DFT results

According to RPBE//r2SCAN+rVV10, the ligand transfer F* + TiCl4 → Cl* + TiFCl3, which hands Cl to a top Ga atom (originally bonded to 3 N and 3 F) on GaN(0001) with 75 % F coverage relative to top-layer Ga (1.40 nm² supercell) (remark: not checked against measurements; other bonds change too; the polar slab has an unscreened field) has a reactant adsorption energy before reaction (negative means binding) of -0.53 eV, a net reaction energy including product desorption, relative to the separated reactants of -0.41 eV, an energy of reaction from the isolated reactants to the adsorbed products, without desorption of -0.51 eV and a product desorption energy of 0.10 eV.

At the ωB97M-V//r2SCAN+rVV10 level, the ligand transfer Cl* + Zn(CH3)2 → CH3* + ZnCl(CH3), which hands CH3 to a top Hf atom (originally bonded to 4 O and 3 Cl) on chlorinated (-111) facet of m-HfO₂ carrying 9.2 Cl per square nanometre (1.31 nm² supercell) (remark: not checked against measurements; includes the strain of a crowded layer) shows a reactant adsorption energy before reaction (negative means binding) of -0.42 eV and a ΔE_r between separated reactants and separated products, surface in its lowest-lying structure found of 0.43 eV.

According to r2SCAN+rVV10, the reaction SiH3(NiPr2) → SiH3* + NiPr2* (dissociative adsorption) on AlN(10-10) clean surface (0.93 nm² supercell) (remark: not checked against measurements) has a reactant adsorption energy (negative if bound) of -1.64 eV, an E(product) − E(separated reactants) of -2.25 eV and a reaction energy relative to the separated reactants, product at the best site found of -3.14 eV.

At the ωB97M-V//r2SCAN+rVV10 level, the reaction Si-H* + SbCl3 → Si-SbCl2* + HCl (ligand exchange on a hydrogen-ended surface) on Si(100)-(2×1)-H with singly H-terminated dimer atoms (1.18 nm² supercell) (remark: not checked against measurements) shows a reactant adsorption energy (negative if bound) of -0.50 eV, an overall reaction energy, from separated reactants to separated products of -0.05 eV, an energy of reaction from isolated reactants to adsorbed products, before any product desorbs of -0.09 eV and a desorption energy of the gaseous product of 0.03 eV.

According to RPBE//r2SCAN+rVV10, the etch step CH2F2(g) → CH2 (on 2 O) + 2 F (each on 1 Ti), with the surface's Ti-O and Ti-O parted (CH2F2 breaking its C-F bond) on bare anatase TiO₂ (001) slab (1.28 nm² supercell) (remark: not checked against measurements; the surface is metastable, as it has a lower form) has a reactant adsorption energy before reaction (negative means binding) of 0.18 eV and an energy of the product relative to the separated reactants of -3.49 eV.

At the HSE06-D3(BJ)//r2SCAN+rVV10 level, the etch step (*N)3Si(OH) + H2O(g) → (*N)2Si(OH)2 + *NH (H2O breaking the Si-N back bond) on amorphous Si₃N₄ surface terminated with 4.3 NH₂ and 4.3 NH per nm² (reacting Si: initial d(Si-O) = 1.65 Å, d(Si-N) = 1.73, 1.78, 1.79 Å, 1.79 Å bond broken, 1.16 nm² supercell) (remark: not checked against measurements; one patch of a glass that a learned potential made; one site of one small amorphous model; the surface is metastable, as it has a lower form) shows an E_ads of the reactant (negative if bound) of -0.81 eV.

At the RPBE//r2SCAN+rVV10 level, the reaction AsH3(g) → AsH2* + H* (dissociative adsorption; AsH2 goes to the Ga atom and H to the As atom) at two top atoms that face each other across a trough (bare Ga and bare As) on adsorbate-free GaAs(110) (1.35 nm² supercell) (remark: not checked against measurements) shows a reactant adsorption energy (negative if bound) of -0.03 eV and an E(product) − E(separated reactants) of 0.17 eV.

According to rev-vdW-DF2//r2SCAN+rVV10, the etch step *Al + *OH + HCl(g) → *Al-Cl + H2O(g) (HCl turning OH into H2O; once the site has reacted with 1 HCl) on bare α-Al2O3(1-102) (1.22 nm² cell) (remark: not checked against measurements) has an E_ads of the reactant (negative if bound) of -0.54 eV, an energy of the separated products relative to the separated reactants of 0.92 eV and a ΔE_rxn from isolated reactants to adsorbed products (before desorption) of -0.32 eV.

According to r2SCAN+rVV10, the ligand transfer F* + GaCl3 → Cl* + GaFCl2, which hands Cl to a top Sc atom (originally bonded to 5 F) on five-coordinate site of ScF₃(100) (1.62 nm² supercell) (remark: not checked against measurements) has a reactant adsorption energy before reaction (negative means binding) of -2.21 eV and a net reaction energy including product desorption, relative to the separated reactants of 0.39 eV.

At the RPBE//r2SCAN+rVV10 level, the ligand transfer F* + BBr3 → Br* + BFBr2, which hands Br to a top Ga atom (originally bonded to 5 F) on five-coordinate site of GaF₃(01-12) (2.01 nm² supercell) (remark: not checked against measurements) shows a reactant adsorption energy before reaction (negative means binding) of 0.08 eV, a net reaction energy including product desorption, relative to the separated reactants of -0.56 eV, an energy of reaction from the isolated reactants to the adsorbed products, without desorption of 0.14 eV and a product desorption energy of -0.70 eV.

At the r2SCAN+rVV10 level, the reaction Mg-O-H* + Zr(NMe2)4 → Mg-O-Zr(NMe2)3* + HNMe2 (next cycle's ligand exchange; following O-H* + MgCp2 → O-Mg(C5H5)* + CpH and then O-Mg(C5H5)* + H2O → O-Mg(OH)* + CpH; the grafted Mg is bonded to two O and one OH of the surface) on (101) face of α-cristobalite (SiO₂) bearing 4.9 single silanols (≡Si–OH) per square nanometre (cell area 1.63 nm²) (remark: not checked against measurements; includes a rearrangement of the surface; the starting surface has a lower form) shows an E_ads before reaction (negative = bound) of -2.01 eV.

According to r2SCAN+rVV10, the reaction NH3(g) + CH3* → NH2* + CH4(g) (exchange with a surface group; the molecule's H atom bonds to the surface group's C atom, and the rest of the molecule stays on the surface) at a surface Ga atom on otherwise clean GaN(10-10) with one Mg placed in the nearest top site of like kind that is not bonded to the site (H adsorbed on a neighbouring N atom, 1.32 nm² slab cell) (remark: not checked against measurements) has a reactant adsorption energy (negative if bound) of -1.63 eV, an overall reaction energy, from separated reactants to separated products of -0.56 eV, an energy of reaction from isolated reactants to adsorbed products, before any product desorbs of -0.98 eV and a desorption energy of the gaseous product of 0.42 eV.